Calculated properties

Pd₉Fe₂Ti in P4/mmm, tetragonal / r2SCAN / electronic DOS at the Fermi energy: 0.41 per eV per atom
GaAg₂Ca₅ in I4/mcm, tetragonal / r2SCAN / electronic DOS at the Fermi energy: 0.61 per eV per atom
Ni₄SrC in P6/mmm, hexagonal / r2SCAN / electronic DOS at the Fermi energy: 0.59 per eV per atom
RhNiLa₃ in C2/m, monoclinic / r2SCAN / electronic DOS at the Fermi energy: 0.86 per eV per atom
AuRh₅Ti₂ in Pbam, orthorhombic / r2SCAN / electronic DOS at the Fermi energy: 0.65 per eV per atom
CrBa₃S₅ in P6₃/mcm, hexagonal / r2SCAN / electronic DOS at the Fermi energy: 0.066 per eV per atom
SnAu₄Ag₂ in Cmmm, orthorhombic / r2SCAN / electronic DOS at the Fermi energy: 0.37 per eV per atom
NiTa₄Si in P4/mcc, tetragonal / r2SCAN / electronic DOS at the Fermi energy: 0.69 per eV per atom